Task: estimate the PBEsol+DMFT result for an ultrathin sheet of MoReS₃Se (P2/m, No. 10) (2-layer-thick film).
Answer: largest lasting moment of a d shell in the paramagnet 0.114 μB, largest instantaneous moment of a d shell 1.733 μB and mass enhancement of the quasiparticles 1.034

Q: What does DFT-r2SCAN give for the (010) surface of Cs4RhO4 (C2/m) (6.6 Å film)?
A: The surface energy is 0.36 J/m2.

Task: estimate the DFT-PBEsol result for CaGa₂SiN₄ (I4̄2m, No. 121).
Answer: bulk modulus 152 GPa

Task: estimate the DFT-HSE06 result for the CaSc₂Pt₃ (101) surface (P4/mmm, No. 123) (film thickness 12.4 Å) (remark: doubtful: it includes the strain energy of another functional's geometry).
Answer: surface energy 1.54 J/m2

Task: estimate the optPBE-vdW result for the AuZnGe (110) surface (F4̄3m, No. 216) (film thickness 10.7 Å) (remark: doubtful: it includes the strain energy of another functional's geometry).
Answer: surface energy 0.75 J/m2

Task: estimate the r2SCAN+SOC result for the (11-20) surface of PdSnSe2 (R-3m) (7.9 Å film).
Answer: work function 4.61 eV

Q: What does r2SCAN+D3(BJ)-ATM give for the neutral Ar interstitial in Y₆P₅As (C2/m, No. 12) (calculated in a cell of 36 atoms)?
A: The density of states within about 0.4 eV of the Fermi level is 0.080 states/eV per atom.

Task: estimate the HSEsol result for the (100) surface of AgZnPO4 (I-4) (12.8 Å film) (remark: doubtful: it includes the strain energy of another functional's geometry).
Answer: surface energy 0.59 J/m2